(11-20)-oriented Nb3PdS6 surface (R-3), 11.6-Å-thick slab by r²SCAN+D3(BJ) => DOS near EF (about ±0.2 eV) 0.378 states/eV per atom